At the PBEsol (partly with r2SCAN force constants) + T-matrix level, a Cl-on-C substitution in zinc-blende SiC (q = +2, 1 unpaired spin) (remark: not checked against measurements; the defect's scattering is probably a little low; a charged defect's resonance can depend on the cell's size; leaves out scattering by the defect's spin or reorientation; from a small supercell, whose images affect the defect strongly) shows a lowest resonant phonon-scattering frequency (sharp or broad, from the scattering phase shifts) of 6.1 THz.